Computed values

r2SCAN+rVV10 run on (2×2)-O/Ir(111), 0.25 ML in fcc hollow sites, band of the bend of OH bonded to two Ir (mixed with the bend of CH bonded to two C and Ru; the higher in wavenumber of 2 such; one mode per cell) at the reacting site after the step RuCp2 → C10H9Ru* + H* (RuCp2 dissociates at a C-H bond of a ring), in-plane cell area of 1.0 nm² (remark: not checked against measurements; the product may have lower forms) finished: infrared intensity (per cell, field normal to the surface) = 3.5 km/mol
r²SCAN run on cubic zirconium carbide [#225], nickel diffusion by exchange with a vacancy, replacing zirconium, with a zirconium-site vacancy as its partner (remark: not checked against measurements) finished: solute-vacancy binding energy (positive if they attract) = 2.71 eV
r2SCAN+rVV10 run on otherwise bare GaAs (110) face strained −3.0% parallel to the surface, reaction H* + H* → H2(g) (recombinative desorption) at two bonded surface atoms (Ga-H and As-H), A = 1.27 nm² per surface cell finished: Bader charge of the reacting As atom at the transition state = -0.54 e, Bader charge of the reacting Ga atom at the transition state = 0.81 e
r²SCAN run on bixbyite indium oxide, gallium dopant on an indium site adjacent to a nitrogen dopant on an oxygen site (Ga_In–N_O), lowest-energy configuration for each charge state (remark: not checked against measurements) finished: relaxation volume (charge 0) = -6.0 Å³